First-principles data

compound & system & method & remark & free-surface segregation energy from a substitutional site in bulk Mo (negative if bound) (solute left where the cleavage finds it) [eV] \\
\hline
Zr at the Σ5 (210)/[001] symmetric tilt GB in body-centred cubic Mo & one solute atom per 0.89 nm² & r²SCAN & not checked against measurements & -1.09 \\